DFT results

Crystal & Symmetry & Case & Theory & Remark & Voronoi atomic spin population ρ [electrons] \\
\hline
o-hafnium oxide & Pca21, #29 & Ta_Hf–Sc_Hf pair, charge -1, spin 1/2, about C1 symmetry, nucleus: Hf with 7 O at 2.03 to 2.26 Å, 3.41 Å from the atom with the most spin & DD-PBE0 on HSE06 geometries & the electron may be partly the host's own & 0.007 \\
3C-silicon carbide & - & Fe_Si defect, 3C polytype, charge -1, spin 5/2, about Td symmetry, nucleus: Fe with 4 C at 2.00 to 2.01 Å, part of the defect and with the most spin & PBEsol on HSE06 geometries & - & 3.403 \\